DFT results

RPBE on rescaled r2SCAN geometries run on NiSi (nickel monosilicide) (space group Pnma, orthorhombic), freestanding 0.77 nm thick membrane with (100) surface orientation, made, conduction along [010] at 300 K, slab of 12 atomic layers cleaved to leave Si 0.87 Å above the underlying Ni plane on each face, ordered array of 5.4 O adatoms per nm² on the upper face (remark: not checked against measurements) finished: width-normalized ballistic conductance at ΔEF = -0.2 eV = 6.64 G₀/nm, width-normalized ballistic conductance at ΔEF = -0.1 eV = 7.03 G₀/nm, width-normalized ballistic conductance at ΔEF = +0.1 eV = 5.78 G₀/nm, width-normalized ballistic conductance at ΔEF = +0.2 eV = 5.80 G₀/nm
PBEsol on rescaled r2SCAN geometries run on RuSi (ruthenium monosilicide) (space group Pm-3m, cubic), freestanding 0.62 nm thick membrane with (110) surface orientation, made, 3-atomic-layer film with current flowing along [001] at 300 K (remark: not checked against measurements) finished: width-normalized ballistic conductance at ΔEF = -0.2 eV = 8.13 G₀/nm, width-normalized ballistic conductance at ΔEF = -0.1 eV = 8.12 G₀/nm, width-normalized ballistic conductance at ΔEF = +0.1 eV = 8.00 G₀/nm, width-normalized ballistic conductance at ΔEF = +0.2 eV = 7.65 G₀/nm
r2SCAN run on Ir (iridium) (space group Fm-3m, cubic), freestanding 1.11 nm thick membrane with (111) surface orientation, made, slab of 5 atomic layers, ordered F adlayer (7.8 atoms/nm²) on the top surface, 300 K, transport along [10-1] (remark: not checked against measurements) finished: ballistic electrical conductance per unit transverse length = 20.8 G₀/nm, area-normalized ballistic conductance = 1.45 ×10¹⁵ S/m², ballistic conductance per unit area relative to bulk = 0.721, CRTA conductivity divided by the bulk value at identical τ = 0.504
PBEsol + non-self-consistent spin-orbit coupling on rescaled r2SCAN geometries run on RhAl (rhodium aluminide) (space group Pm-3m, cubic), freestanding 2.95 nm thick membrane with (110) surface orientation, made, 14-atomic-layer film with current flowing along [1-10] at 300 K (remark: not checked against measurements) finished: width-normalized ballistic conductance at ΔEF = -0.2 eV = 13.0 G₀/nm, width-normalized ballistic conductance at ΔEF = -0.1 eV = 13.0 G₀/nm, width-normalized ballistic conductance at ΔEF = +0.1 eV = 14.9 G₀/nm, width-normalized ballistic conductance at ΔEF = +0.2 eV = 17.6 G₀/nm
r2SCAN run on MoSi2 (molybdenum disilicide) (space group I4/mmm, tetragonal), freestanding 1.78 nm thick membrane with (101) surface orientation, made, atomic layers: 18, termination: Si on Mo (both faces), unrelaxed first interlayer spacing: 0.99 Å, temperature: 300 K, current direction: [1-1-1] (remark: not checked against measurements) finished: width-normalized ballistic conductance at ΔEF = -0.2 eV = 7.49 G₀/nm, width-normalized ballistic conductance at ΔEF = -0.1 eV = 6.75 G₀/nm, width-normalized ballistic conductance at ΔEF = +0.1 eV = 6.71 G₀/nm, width-normalized ballistic conductance at ΔEF = +0.2 eV = 5.74 G₀/nm
PBEsol on rescaled r2SCAN geometries run on WC (tungsten carbide) (space group P-6m2, hexagonal), freestanding 4.12 nm thick membrane with (0001) surface orientation, made, conduction along [11-20] at 300 K, 29 layers of atoms, each face ending in tungsten (remark: not checked against measurements) finished: width-normalized ballistic conductance at ΔEF = -0.2 eV = 22.3 G₀/nm, width-normalized ballistic conductance at ΔEF = -0.1 eV = 19.7 G₀/nm, width-normalized ballistic conductance at ΔEF = +0.1 eV = 15.7 G₀/nm, width-normalized ballistic conductance at ΔEF = +0.2 eV = 13.5 G₀/nm
RPBE on rescaled r2SCAN geometries run on RuAl (space group Pm-3m), free-standing 1.05 nm thick (110) film, 5 atomic layers, with 7.9 N atoms/nm² adsorbed in an ordered layer on the top face, 300 K, current along [001] (remark: not checked against measurements; functionals differ widely on its moments) finished: ballistic electrical conductance per unit transverse length = 12.1 G₀/nm, area-normalized ballistic conductance = 0.875 ×10¹⁵ S/m², ballistic conductance per unit area relative to bulk = 0.705, CRTA conductivity divided by the bulk value at identical τ = 0.413, ballistic conductance normalised by that of the bare film for the same transport direction = 0.782
RPBE on rescaled r2SCAN geometries run on TaAs (tantalum arsenide) (space group I41md, tetragonal), freestanding 0.52 nm thick membrane with (100) surface orientation, made, 3-atomic-layer film with current flowing along [010] at 300 K (remark: not checked against measurements) finished: width-normalized ballistic conductance at ΔEF = -0.2 eV = 3.54 G₀/nm, width-normalized ballistic conductance at ΔEF = -0.1 eV = 3.93 G₀/nm, width-normalized ballistic conductance at ΔEF = +0.1 eV = 2.89 G₀/nm, width-normalized ballistic conductance at ΔEF = +0.2 eV = 2.01 G₀/nm
PBEsol on rescaled r2SCAN geometries run on NiAl (nickel monoaluminide) (space group Pm-3m, cubic), freestanding 0.81 nm thick membrane with (110) surface orientation, made, 4-atomic-layer film with current flowing along [001] at 300 K (remark: not checked against measurements) finished: ballistic electrical conductance per unit transverse length = 10.8 G₀/nm, area-normalized ballistic conductance = 1.03 ×10¹⁵ S/m², ballistic conductance per unit area relative to bulk = 1.04, CRTA conductivity divided by the bulk value at identical τ = 0.822
PBEsol + non-self-consistent spin-orbit coupling on rescaled r2SCAN geometries run on IrAl (space group Pm-3m, cubic), freestanding 0.64 nm thick membrane with (110) surface orientation, made, slab of 3 atomic layers, ordered F adlayer (7.9 atoms/nm²) on the top surface, 300 K, transport along [1-10] (remark: not checked against measurements) finished: width-normalized ballistic conductance at ΔEF = -0.2 eV = 4.69 G₀/nm, width-normalized ballistic conductance at ΔEF = -0.1 eV = 4.23 G₀/nm, width-normalized ballistic conductance at ΔEF = +0.1 eV = 3.04 G₀/nm, width-normalized ballistic conductance at ΔEF = +0.2 eV = 2.89 G₀/nm
r2SCAN run on TiSi2 (titanium disilicide) (space group Fddd, orthorhombic), freestanding 0.64 nm thick membrane with (001) surface orientation, made, axes chosen so that a < b < c, 3-atomic-layer slab, ordered nitrogen overlayer on the upper surface, coverage 5.1 atoms nm⁻², 300 K, current in the [100] direction (remark: not checked against measurements) finished: width-normalized ballistic conductance at ΔEF = -0.2 eV = 4.04 G₀/nm, width-normalized ballistic conductance at ΔEF = -0.1 eV = 3.62 G₀/nm, width-normalized ballistic conductance at ΔEF = +0.1 eV = 3.69 G₀/nm, width-normalized ballistic conductance at ΔEF = +0.2 eV = 4.64 G₀/nm
RPBE on rescaled r2SCAN geometries run on Rh (space group Fm-3m), free-standing 3.04 nm thick (100) film, 16 atomic layers, 300 K, current along [011] (remark: not checked against measurements) finished: ballistic electrical conductance per unit transverse length = 70.3 G₀/nm, area-normalized ballistic conductance = 1.77 ×10¹⁵ S/m², ballistic conductance per unit area relative to bulk = 0.782, CRTA conductivity divided by the bulk value at identical τ = 0.630
PBEsol on rescaled r2SCAN geometries run on NbAs (niobium arsenide) (space group I41md, tetragonal), freestanding 1.77 nm thick membrane with (001) surface orientation, made, asymmetric slab of 12 atomic layers, Nb-terminated top surface, 300 K, transport along the higher-conductivity in-plane <100> direction (remark: not checked against measurements) finished: ballistic electrical conductance per unit transverse length = 7.64 G₀/nm, area-normalized ballistic conductance = 0.338 ×10¹⁵ S/m², ballistic conductance per unit area relative to bulk = 6.22, CRTA conductivity divided by the bulk value at identical τ = 3.96, relative contribution of the majority spin channel to the total ballistic conductance = 50 %
RPBE on rescaled r2SCAN geometries run on Cu (copper) (space group Fm-3m, cubic), freestanding 1.86 nm thick membrane with (111) surface orientation, made, slab of 9 atomic layers, ordered O adlayer (9 atoms/nm²) on the top surface, 300 K, transport along [10-1] (remark: not checked against measurements; functionals differ widely on its moments) finished: ballistic electrical conductance per unit transverse length = 19.5 G₀/nm, area-normalized ballistic conductance = 0.791 ×10¹⁵ S/m², ballistic conductance per unit area relative to bulk = 0.707, CRTA conductivity divided by the bulk value at identical τ = 0.495, ballistic conductance normalised by that of the bare film for the same transport direction = 0.700
r2SCAN run on Ru (ruthenium) (space group P63/mmc, hexagonal), freestanding 0.64 nm thick membrane with (0001) surface orientation, made, 3-atomic-layer film with current flowing along [11-20] at 300 K (remark: not checked against measurements) finished: width-normalized ballistic conductance at ΔEF = -0.2 eV = 11.4 G₀/nm, width-normalized ballistic conductance at ΔEF = -0.1 eV = 12.4 G₀/nm, width-normalized ballistic conductance at ΔEF = +0.1 eV = 13.6 G₀/nm, width-normalized ballistic conductance at ΔEF = +0.2 eV = 14.1 G₀/nm
PBEsol run on Co (cobalt) (space group Fm-3m, cubic), freestanding 0.52 nm thick membrane with (100) surface orientation, made, 3-atomic-layer film with current flowing along [011] at 300 K (remark: not checked against measurements) finished: ballistic electrical conductance per unit transverse length = 12.7 G₀/nm, area-normalized ballistic conductance = 1.90 ×10¹⁵ S/m², ballistic conductance per unit area relative to bulk = 1.14, CRTA conductivity divided by the bulk value at identical τ = 1.15, relative contribution of the majority spin channel to the total ballistic conductance = 33 %
RPBE on rescaled r2SCAN geometries run on CoSi2 (cobalt disilicide) (space group Fm-3m, cubic), freestanding 3.07 nm thick membrane with (111) surface orientation, made, conduction along [10-1] at 300 K, slab of 30 atomic layers cleaved to leave Si 0.77 Å above the underlying Co plane on each face, ordered array of 8.2 H adatoms per nm² on the upper face (remark: not checked against measurements) finished: width-normalized ballistic conductance at ΔEF = -0.2 eV = 29.7 G₀/nm, width-normalized ballistic conductance at ΔEF = -0.1 eV = 28.3 G₀/nm, width-normalized ballistic conductance at ΔEF = +0.1 eV = 26.6 G₀/nm, width-normalized ballistic conductance at ΔEF = +0.2 eV = 24.8 G₀/nm
PBEsol on rescaled r2SCAN geometries run on Au (gold) (space group Fm-3m, cubic), freestanding 1.24 nm thick membrane with (100) surface orientation, made, 6-atomic-layer film with current flowing along [011] at 300 K (remark: not checked against measurements) finished: ballistic electrical conductance per unit transverse length = 13.5 G₀/nm, area-normalized ballistic conductance = 0.856 ×10¹⁵ S/m², ballistic conductance per unit area relative to bulk = 0.932, CRTA conductivity divided by the bulk value at identical τ = 0.847
PBEsol + non-self-consistent spin-orbit coupling on rescaled r2SCAN geometries run on Os (space group P63/mmc), free-standing 0.71 nm thick (10-10) film, 6 atomic layers, both faces Os-terminated and cut 0.79 Å above the next layer, 300 K, current along [0001] (remark: not checked against measurements; functionals differ widely on its moments) finished: ballistic electrical conductance per unit transverse length = 10.8 G₀/nm, area-normalized ballistic conductance = 1.18 ×10¹⁵ S/m², ballistic conductance per unit area relative to bulk = 0.850, CRTA conductivity divided by the bulk value at identical τ = 0.367
RPBE on rescaled r2SCAN geometries run on Ta (space group Im-3m), free-standing 0.23 nm thick (110) film, 1 atomic layer, 300 K, current along [1-1-1] (remark: not checked against measurements) finished: ballistic electrical conductance per unit transverse length = 7.04 G₀/nm, area-normalized ballistic conductance = 2.31 ×10¹⁵ S/m², ballistic conductance per unit area relative to bulk = 1.37, CRTA conductivity divided by the bulk value at identical τ = 1.42
PBEsol run on CoAl (space group Pm-3m), free-standing 0.41 nm thick (111) film, 5 atomic layers, both faces Al-terminated, 300 K, current along [10-1] (remark: not checked against measurements) finished: ballistic electrical conductance per unit transverse length = 5.24 G₀/nm, area-normalized ballistic conductance = 0.996 ×10¹⁵ S/m², ballistic conductance per unit area relative to bulk = 2.28, CRTA conductivity divided by the bulk value at identical τ = 1.28
r2SCAN run on ZrN (zirconium nitride) (space group Fm-3m, cubic), freestanding 1.72 nm thick membrane with (111) surface orientation, made, conduction along [10-1] at 300 K, 13 layers of atoms, each face ending in zirconium (remark: not checked against measurements; magnetic here, unlike the bulk, perhaps spuriously; functionals differ widely on its moments) finished: ballistic electrical conductance per unit transverse length = 13.9 G₀/nm, area-normalized ballistic conductance = 0.625 ×10¹⁵ S/m², ballistic conductance per unit area relative to bulk = 0.554, CRTA conductivity divided by the bulk value at identical τ = 0.272, relative contribution of the majority spin channel to the total ballistic conductance = 44 %
RPBE on rescaled r2SCAN geometries run on CuAl2 (copper dialuminide) (space group I4/mcm, tetragonal), freestanding 0.37 nm thick membrane with (101) surface orientation, made, atomic layers: 6, termination: Al on Cu (both faces), unrelaxed first interlayer spacing: 0.34 Å, temperature: 300 K, current direction: [1-1-1] (remark: not checked against measurements) finished: width-normalized ballistic conductance at ΔEF = -0.2 eV = 4.99 G₀/nm, width-normalized ballistic conductance at ΔEF = -0.1 eV = 4.36 G₀/nm, width-normalized ballistic conductance at ΔEF = +0.1 eV = 3.91 G₀/nm, width-normalized ballistic conductance at ΔEF = +0.2 eV = 3.46 G₀/nm
PBEsol + non-self-consistent spin-orbit coupling on rescaled r2SCAN geometries run on Mo (molybdenum) (space group Im-3m, cubic), freestanding 1.42 nm thick membrane with (100) surface orientation, made, 9-atomic-layer film with current flowing along [011] at 300 K (remark: not checked against measurements) finished: ballistic electrical conductance per unit transverse length = 16.8 G₀/nm, area-normalized ballistic conductance = 0.925 ×10¹⁵ S/m², ballistic conductance per unit area relative to bulk = 0.757, CRTA conductivity divided by the bulk value at identical τ = 0.389
RPBE on rescaled PBEsol geometries run on Pt (platinum) (space group Fm-3m, cubic), freestanding 0.9 nm thick membrane with (111) surface orientation, made, 4-atomic-layer film with current flowing along [10-1] at 300 K (remark: not checked against measurements) finished: ballistic electrical conductance per unit transverse length = 21.5 G₀/nm, area-normalized ballistic conductance = 1.81 ×10¹⁵ S/m², ballistic conductance per unit area relative to bulk = 0.900, CRTA conductivity divided by the bulk value at identical τ = 0.790
RPBE on rescaled r2SCAN geometries run on NbP (niobium phosphide) (space group I41md, tetragonal), freestanding 0.66 nm thick membrane with (112) surface orientation, made, asymmetric slab of 6 atomic layers, Nb-terminated top surface, T = 300 K, transport along [11-1] (remark: not checked against measurements; functionals differ widely on its moments) finished: width-normalized ballistic conductance at ΔEF = -0.2 eV = 2.01 G₀/nm, width-normalized ballistic conductance at ΔEF = -0.1 eV = 3.00 G₀/nm, width-normalized ballistic conductance at ΔEF = +0.1 eV = 3.37 G₀/nm, width-normalized ballistic conductance at ΔEF = +0.2 eV = 2.48 G₀/nm
r2SCAN run on NbSi2 (niobium disilicide) (space group P6222, hexagonal), freestanding 0.88 nm thick membrane with (0001) surface orientation, made, 4-atomic-layer film with current flowing along [11-20] at 300 K (remark: not checked against measurements) finished: width-normalized ballistic conductance at ΔEF = -0.2 eV = 6.09 G₀/nm, width-normalized ballistic conductance at ΔEF = -0.1 eV = 7.12 G₀/nm, width-normalized ballistic conductance at ΔEF = +0.1 eV = 6.80 G₀/nm, width-normalized ballistic conductance at ΔEF = +0.2 eV = 5.73 G₀/nm
RPBE on rescaled r2SCAN geometries run on MoP (molybdenum phosphide) (space group P-6m2, hexagonal), freestanding 0.8 nm thick membrane with (0001) surface orientation, made, 5 atomic planes, Mo termination on each side, ordered Cl adsorption on the top surface at 5.5 atoms nm⁻², [1-100] transport at 300 K (remark: not checked against measurements; the adsorbed atoms are so close that they probably repel and overlap) finished: ballistic electrical conductance per unit transverse length = 7.40 G₀/nm, area-normalized ballistic conductance = 0.717 ×10¹⁵ S/m², ballistic conductance per unit area relative to bulk = 1.20, CRTA conductivity divided by the bulk value at identical τ = 0.510
r2SCAN run on TiN (space group Fm-3m), free-standing 0.64 nm thick (100) film, 3 atomic layers, with 5.6 F atoms/nm² adsorbed in an ordered layer on the top face, 300 K, current along [011] (remark: not checked against measurements) finished: width-normalized ballistic conductance at ΔEF = -0.2 eV = 7.46 G₀/nm, width-normalized ballistic conductance at ΔEF = -0.1 eV = 7.34 G₀/nm, width-normalized ballistic conductance at ΔEF = +0.1 eV = 7.62 G₀/nm, width-normalized ballistic conductance at ΔEF = +0.2 eV = 8.90 G₀/nm
r2SCAN run on TiAl (titanium aluminide) (space group P4/mmm, tetragonal), freestanding 3.05 nm thick membrane with (001) surface orientation, made, indices of the four-atom cell, 15 atomic layers, both faces Al-terminated, 300 K, current along [100] (remark: not checked against measurements) finished: width-normalized ballistic conductance at ΔEF = -0.2 eV = 30.5 G₀/nm, width-normalized ballistic conductance at ΔEF = -0.1 eV = 29.6 G₀/nm, width-normalized ballistic conductance at ΔEF = +0.1 eV = 26.1 G₀/nm, width-normalized ballistic conductance at ΔEF = +0.2 eV = 24.8 G₀/nm
r2SCAN run on TiSi (titanium monosilicide) (space group Pnma, orthorhombic), freestanding 0.75 nm thick membrane with (001) surface orientation, made, 12-atomic-layer slab, Si/Ti-terminated on both sides with an as-cut spacing of 1.13 Å to the next Si/Ti layer, transport along [100] at 300 K (remark: not checked against measurements; very sensitive to the Fermi level) finished: ballistic electrical conductance per unit transverse length = 2.21 G₀/nm, area-normalized ballistic conductance = 0.228 ×10¹⁵ S/m², ballistic conductance per unit area relative to bulk = 0.956, CRTA conductivity divided by the bulk value at identical τ = 0.460
RPBE on rescaled r2SCAN geometries run on Al (aluminum) (space group Fm-3m, cubic), freestanding 0.42 nm thick membrane with (110) surface orientation, made, 3-atomic-layer film with current flowing along [001] at 300 K (remark: not checked against measurements) finished: ballistic electrical conductance per unit transverse length = 6.60 G₀/nm, area-normalized ballistic conductance = 1.19 ×10¹⁵ S/m², ballistic conductance per unit area relative to bulk = 0.776, CRTA conductivity divided by the bulk value at identical τ = 0.636